Computed values

Crystal; Space group; Method; Bulk modulus B_0 [GPa]
monoclinic Y₆Ir₂O; C2/m; DFT-r2SCAN; 65
monoclinic Zr₃FeSi₃; C2/m; DFT-r2SCAN; 147
Ho4Te3S4; C2/m; r2SCAN+rVV10; 59
1T-HfSe₂; -; r2SCAN+D4; 31
orthorhombic InSbSe; Pnma; r2SCAN+rVV10; 29
orthorhombic LaCu₃; Pnma; DFT-r2SCAN; 86
triclinic Al₇SbSi₁₆O₄₂(O₂)₃; P1; r2SCAN+rVV10; 58
orthorhombic Fe₃Rh₃Ge₂; Pmmm; DFT-r2SCAN; 199